Calculated properties

r²SCAN+D3(BJ) predicts that ZrRhCuIn(110) [F-43m, cubic] (11.3 Å slab) has a workfunction of 4.0 eV.
SG4 predicts that CaMgCu(100) [P4/nmm, tetragonal] (4.2 Å slab) has a workfunction of 2.7 eV.
r²SCAN predicts that TaNbWMo(110) [P4mm, tetragonal] (9.0 Å slab) has a workfunction of 4.7 eV.
PBEsol gives mu-Nb7Fe6(10-11) (8.4 Å slab) a workfunction of 4.2 eV.
PBEsol gives B2 LaTl(110) (5.5 Å slab) a workfunction of 3.0 eV.
PBEsol gives the (010) surface of CoNi2Se4 [C2/m] (7.2 Å film) a workfunction of 5.0 eV.
TM predicts that the (110) surface of MgYPt2 [P4/mmm] (7.3 Å film) has a workfunction of 3.8 eV.
TM predicts that ZrAuIn(11-20) [P63mc, hexagonal] (6.9 Å slab) has a workfunction of 4.5 eV.
LDA predicts that a (010) thin film of CrIrNi (roughly 8 angstroms thick, using the ordered phase's crystallographic axes, outermost chromium atoms replaced by tungsten) has a workfunction of 5.3 eV.
PBEsol gives Fe2CoPt3(010) [Cmmm, orthorhombic] (11.4 Å slab) a workfunction of 5.1 eV.
r²SCAN+SOC predicts that the (100) surface of ZrNbGa [I4/mmm] (5.7 Å film) has a workfunction of 3.7 eV.
r²SCAN predicts that the (001) surface of CrP4 [C2/c] (7.9 Å film) (remark: doubtful) has a workfunction of 5.0 eV.